DFT results

When Hf6NiSb2 [P-62m] is calculated with optB86b-vdW, the computed band gap is 0.00 eV.

We ran HSE06 on Al6 Co4 Nb1 Ta1 [I4/mmm, tetragonal] (on the lattice of TaNbRh4Al6) and found that its computed band gap is 0.00 eV.

We ran HSE06 on B2 Co2 Nb1 [I4/mmm, tetragonal] and found that its computed band gap is 0.00 eV.

We ran rev-vdW-DF2 on L12 Ag3Mg [Pm-3m] and found that its computed band gap is 0.00 eV.

When Cd1 La3 Zn1 [Cmcm, orthorhombic] is calculated with HSE06, the computed band gap is 0.00 eV.

We ran GW (G0W0@HSE06) on Cs6OTe2 [Fm-3m] and found that its computed band gap is 3.14 eV.

When ZrPtGe [F-43m] (at 3 GPa) is calculated with PBEsol+SOC, the computed band gap is 0.96 eV.

We ran DSH on Ca1 Mg1 S2 [R-3m, rhombohedral] and found that its computed band gap is 4.47 eV.